Simulation summary

| Crystal | Method | Conduction band step from In₀.₃₇₅Ga₀.₆₂₅As to In₀.₀₆₂₅Al₀.₉₃₇₅As₀.₆₂₅Sb₀.₃₇₅ [eV] | Valence band step from In₀.₀₆₂₅Al₀.₉₃₇₅As₀.₆₂₅Sb₀.₃₇₅ to In₀.₃₇₅Ga₀.₆₂₅As [eV] | Calculated E_g(In₀.₃₇₅Ga₀.₆₂₅As) [eV] | Calculated E_g(In₀.₀₆₂₅Al₀.₉₃₇₅As₀.₆₂₅Sb₀.₃₇₅) [eV] |
|---|---|---|---|---|---|
| In0.375Ga0.625As/In0.0625Al0.9375As0.625Sb0.375 on InP(001) | HSE06 + SOC | 0.831 | 0.120 | 0.602 | 1.553 |